formula	space group	system	theory	remark	result
amorphous multicomponent oxide with In, Ga and Zn cations in a mole ratio of 2:1:2	-	Zn atom (bonded to 5 O at 1.97 to 2.46 Å), quenched structure 7, no defects	HSE06 on r2SCAN geometries	such values missed their lab check; a learned potential made the glass	quadrupole coupling C_Q of ⁶⁷Zn -19.8 MHz
HfZrO4 (HZO)	Pc	Sr_Hf–W_Hf, polar orthorhombic phase, Hf and Zr in alternate (001) planes, charge +1, spin 1/2, about C1 symmetry, nucleus: Zr with 7 O at 2.03 to 2.29 Å, 4.02 Å from the atom with the most spin	PBEsol on HSE06 geometries	this charge is never the stable one; the isotropic part is numerically unsure by about 3 MHz; the isotropic part lacks core polarization	isotropic ⁹¹Zr hyperfine coupling a -11.4 MHz
amorphous Ta2O5 with 4.7 OH per nm²	-	etch step *Ta + *OH + HCl(g) + H2O(g) → *Ta-Cl + H2O(g) + H2O(g) (HCl turning OH into H2O, with H2O as the proton's relay), at a site with one Ta that starts bonded to O at 1.90, O at 1.90, O at 1.90, O at 2.04, O at 2.09 and O at 2.10 Å, 1.27 nm² cell	HSE06-D3(BJ)//r2SCAN+rVV10	one patch of a glass that a learned potential made; the surface is metastable, as it has a lower form	theoretical gap of the thin slab with its surface states (before the step) 4.80 eV; highest occupied level of the slab (before the step, relative to vacuum) -7.42 eV; lowest unoccupied level of the slab (before the step, relative to vacuum) -2.62 eV; theoretical gap of the thin slab with its surface states (after the step, with any gaseous product gone) 4.17 eV; highest occupied level of the slab (after the step, with any gaseous product gone, relative to vacuum) -7.38 eV; lowest unoccupied level of the slab (after the step, with any gaseous product gone, relative to vacuum) -3.21 eV
Ge3≡Ge• dangling bond near the HfO2/Ge(001) interface	-	0.7 Å into the Ge from interface 2, the lower (001) face of Ge against HfO2, total charge 0, reaction: Ge• + H2 → Ge-H + H	HISS	one path at one site in one model; an end point may not be fully relaxed; may include a change elsewhere in the stack; not checked against measurements	reaction energy from separated reactants to separated products 1.32 eV
HfSiO4	I41/amd	Co on Hf's site, charge 0, spin 5/2, about Cs symmetry, nucleus: O with 1 Si at 1.66 Å and 1 Hf at 2.15 Å, 2.78 Å from the atom with the most spin	DFT-HSE06	-	net p spin on the atom (in its PAW sphere) 0.612 electrons
(101)-oriented alpha-cristobalite SiO2 with 4.9 surface NH2 sites per nm²	-	band of the wag of NH2 bonded to Hf and Si (the higher in wavenumber of 2 such; one mode per cell) at the reacting site after the step N-H* + HfCl4 → N-HfCl3* + HCl, 1.6 nm² per periodic cell	rev-vdW-DF2	not checked against measurements; one of several forms of this termination; the product may have lower forms	infrared intensity (per cell, field normal to the surface) 27 km/mol
SiH3 adsorbed on the W-precovered (18.5 nm⁻²), Si-terminated (112) surface of tetragonal WSi2	-	slab cell with a surface area of 1.24 nm²	RPBE//rev-vdW-DF2	the same calculation in rev-vdW-DF2 missed its lab check on clean surfaces; an adsorbed state may be short-lived; the layer is metastable	formation energy (against SiH4(g) and H2(g)) -2.38 eV
a-GaZnO (Ga:Zn = 1:5)	-	Zn atom (bonded to 4 O; 3.96 Å from the defect) (the lower in coupling of 2 such) at an O vacancy (charge +2; the missing O was bonded to 1 Ga and 3 Zn; nearest metals Zn at 2.3 Å, Zn at 2.4 Å, Zn at 2.5 Å, Ga at 3.1 Å and Zn at 3.4 Å)	LAK on r2SCAN geometries	such values missed their lab check; a learned potential made the glass; includes a lasting rearrangement of the glass	quadrupole coupling C_Q of ⁶⁷Zn 18.7 MHz
bare InAs(110)	-	gain peak (mostly the antisymmetric N-C stretch of CH3 bonded to N) in the infrared difference spectrum (after less before, reacting groups only, field normal to the surface, 20 cm-1 line width) of the step SiMe3(NMe2) → SiMe3* + NMe2*, 1.6 nm² cell	r2SCAN+rVV10	the product may have lower forms	harmonic wavenumber 1190 cm-1
gaseous Cr(CO)4	-	name: tetracarbonylchromium	ωB97M-V//ωB97X-D3(BJ)	-	adiabatic electron affinity 1.51 eV
an O vacancy near the interface of Si4O5N2 on Si(001)	-	0.8 Å into the amorphous Si4O5N2 from interface 1, total charge 0, reaction: among the atoms of Si-Si + HF, a step that breaks F-H and forms Si-F and Si-H	DFT-HSE06	one path at one site in one model; an end point may not be fully relaxed; may include a change elsewhere in the stack; the products have a lower arrangement; not checked against measurements	reaction energy (final less initial state) -3.03 eV
amorphous Al2O3 with 7.2 OH per nm²	-	F atom (bonded to Cl; one of 2 alike) of intact adsorbed ClF3, coverage 0.90 per nm²	PBEsol ΔSCF on r2SCAN+rVV10 geometries	not checked against measurements; one small patch, and a learned potential made the glass; the surface is metastable, as it has a lower form; at best metastable, as a reacted form is lower; less sure, as electrons probably drifted into a level that the hole pulls down	core-level F 1s binding-energy shift (relative to F bonded to Cl in gaseous ClF3, a mean over 2 such atoms) -2.88 eV
bare GaN(10-10)	-	band of the skeletal bend at N bonded to two C, Ga and Hf (mixed with the skeletal bend at Ga bonded to four N; one mode per cell) at the reacting site after the step Hf(NMe2)4 → Hf(NMe2)3* + NMe2*, 1.0 nm² per periodic cell	rev-vdW-DF2	the product may have lower forms	harmonic wavenumber 467 cm-1
(CH3)2NNH2* → N(CH3)2* + NH2* on CO/Ir(111) (CO precoverage = 7.8 nm⁻²)	-	slab cell with a surface area of 1.03 nm²	r2SCAN+rVV10//rev-vdW-DF2	the same calculation in rev-vdW-DF2 missed its lab check on clean surfaces' barriers; the layer rearranges into a higher form than its reference, and a lower one may exist	activation barrier from the adsorbed reactant 0.84 eV; energy of the transition state less that on the clean surface, both relative to the gas 1.18 eV
bare Rh(111)	-	ordered monolayer of the phosphonic acid C11H25O4P (R-PO(OH)2 → RPO3H* + ½ H2, R = 11-hydroxyundecyl)	rev-vdW-DF2	this kind of calculation missed its lab check	packing density with the lowest energy per molecule (out of 3.22, 4.02 and 4.6) 4.02 molecules/nm²
La atom occupying an Ta site in amorphous Ta39Al14N47	-	averaged over sites	PBEsol on r2SCAN geometries	not checked against measurements; a learned potential made the glass; sites were chosen for an easy hop of the host's atom	barrier to hop into a neighbouring Ta vacancy 0.99 eV